Calculated properties

trigonal AuGeTe [P3m1] was studied in r²SCAN+rVV10, from the Fermi surface, where its mean plasma frequency equals 7.59 eV.
Within r²SCAN, from the Fermi surface, orthorhombic SrCa2Rh [Pnma] is found to have a mean plasma frequency of 2.47 eV.